Simulation summary

According to r2SCAN+U, CaVO₂ (space group R3̄m, no. 166) has a noncollinear (NCL) energy gain ΔE vs. the lowest collinear (CL) state of 6.8 meV per magnetic atom, a frozen-geometry noncollinear (NCL) energy gain of 13.9 meV per magnetic atom, an energy gain of noncoplanar order over the lowest coplanar or collinear state of 0.0 meV per magnetic atom, an energy lowering from the trial's own spin structure to the most stable one found, whether collinear or non-collinear of 6.8 meV per magnetic atom, an angle between moments on the nearest non-collinearly aligned neighbours of 120 degrees and a net magnetic moment per magnetic atom with unconstrained spin directions of 0.00 μB.